Simulation summary

We ran r2SCAN+SOC on Ba2CaAu (P4mm) and found that its electronic density of states near the Fermi level (within about 0.4 eV) is 0.973 states/eV per atom. When a (11$\bar{2}$0) slab of rhombohedral potassium hexafluorobromate(V) (R$\bar{3}$m, rhombohedral) (thickness t = 3.8 Å) is calculated with HSE06, the specific surface energy is 0.07 J/m^2. We ran AM05 on Sn-site Pb in hexagonal Mn$_{3}$SnGe$_{2}$ (P6/mmm, hexagonal) (1-in-6 replacement) and found that its electronic density of states near the Fermi level (within about 0.4 eV) is 0.606 states/eV per atom, its spin polarisation near the Fermi level is -15.81 %, its total spin magnetic moment of the cell is 35.08 μB and its maximum local spin moment is 2.135 μB. When a monoclinic In$_{5}$P$_{3}$Sb$_{2}$(100) slab (C2, monoclinic) (thickness t = 19.4 Å) is calculated with HISS+SOC (remark: doubtful: it includes the strain energy of another functional's geometry), the specific surface energy is 0.88 J/m^2. When an orthorhombic CdSiN$_{2}$(010) slab (Pna2$_{1}$, orthorhombic) (thickness t = 16.7 Å) is calculated with SCAN+rVV10, the electron affinity χ is 3.97 eV. When S-site P (next to 2 Hg and 2 Zn) in monoclinic HgZn$_{5}$S$_{3}$Se$_{3}$ (Pm, monoclinic) (1-in-6 replacement) is calculated with PET-MAD-S 1.6 (machine-learned potential), the substitution energy is 1.61 eV. When a neutral In-on-As antisite defect (site 1 of 3) in tetragonal In$_{5}$Al$_{2}$PAs$_{6}$ (I$\bar{4}$m2, tetragonal) (28-atom simulation cell) is calculated with HSE06, the theoretical E$_{LUMO}$ − E$_{HOMO}$ is 0.000 eV. We ran HSEsol on a tetragonal Fe$_{4}$Pt$_{3}$Ni(110) slab (P4/mmm, tetragonal) (thickness t = 9.4 Å) and found that its total magnetic moment per atom is 1.89 μB per atom. We ran r2SCAN on Ca substituting for Sr in SrCuAl2 (R-3m) (1 in 8) and found that its electronic density of states near the Fermi level (within about 0.4 eV) is 0.525 states/eV per atom. When an atomically thin sheet of monoclinic aluminium thiophosphate (C2/m, monoclinic) (3-layer slab) is calculated with r2SCAN+D4, the directionally averaged hole effective mass (harmonic mean) is 1.024 m_0. When a rhombohedral Ir$_{2}$Cu$_{3}$(10$\bar{1}$1) slab (R$\bar{3}$m, rhombohedral) (thickness t = 9.2 Å) is calculated with HSE06, the theoretical E$_{g}$ is 0.00 eV. When trigonal U$_{2}$PN$_{2}$ (P$\bar{3}$m1, trigonal) is calculated with LDA+SOC, the total magnetic moment per atom is 0.17 μB per atom. When Ba-site K in tetragonal BaMg$_{2}$Si$_{2}$ (I4/mmm, tetragonal) (1-in-5 replacement) is calculated with r2SCAN+SOC, the substitution energy is 1.32 eV. We ran optB88-vdW on MgLa3AlS7 (P63) (remark: doubtful: it includes the strain energy of another functional's geometry) and found that its heat of formation is -2.17 eV atom⁻¹. When a hexagonal Ag$_{3}$Te(11$\bar{2}$0) slab (P6$_{3}$/mmc, hexagonal) (thickness t = 9.2 Å) is calculated with AM05 (remark: doubtful: it includes the strain energy of another functional's geometry), the specific surface energy is 0.51 J/m^2. When the neutral point defect V_O (6-fold site) in CuMgO2 (Cmme) (32-atom cell) is calculated with HSE06, the electronic density of states near the Fermi level (within about 0.4 eV) is 0.172 states/eV per atom.